Calculated properties

When a supported Pd_4 cluster on bare TiC(100) (lowest flat-lying form) is calculated with r2SCAN+rVV10, the minimum Pd–Pd distance within the cluster is 2.79 Å, the nearest-neighbour distance to surface C is 1.97 Å, the total Bader charge of the cluster is -0.71 e, the sum of the Hirshfeld spin moments of the cluster atoms is 0.0 μ_B and the metal–support adhesion energy of the whole cluster, with the free cluster held in its adsorbed shape (positive if bound) is 10.35 eV. We ran r2SCAN+rVV10 on Pd_3 on α-cristobalite SiO2(101) with 4.9 F/nm² (lowest heaped or upright form) and found that its minimum Pd–Pd distance within the cluster is 2.44 Å, its nearest-neighbour distance to surface O is 2.35 Å, its total Bader charge of the cluster is 0.06 e, its sum of the Hirshfeld spin moments of the cluster atoms is 2.1 μ_B and its metal–support adhesion energy of the whole cluster, with the free cluster held in its adsorbed shape (positive if bound) is 0.91 eV.